First-principles data

LiMnIrH₆ [F4̄3m] was studied in hybrid DFT (HSE06), where its calculated minimum direct energy gap equals 4.19 eV.